Computed values

Formula & Symmetry & System & Functional & Remark & Surface energy γ [J m⁻²] \\
\hline
Mo3Ni20B6 & C2/m & (10-1) surface, no spin & r2SCAN meta-GGA & - & 2.54 \\
cubic La$_2$Po$_2$O$_7$ & Fd$\bar{3}$m & (211) surface plane & r2SCAN meta-GGA & perhaps lowered by a distortion & 0.89 \\
orthorhombic intermetallic WNiBe & Imma & (013) surface plane, spin-restricted & r2SCAN meta-GGA & - & 3.11 \\
orthorhombic Ca$_2$IrN (calcium iridium nitride) & Cmcm & (130) surface plane & DFT-LDA & perhaps lowered by a distortion & 0.49 \\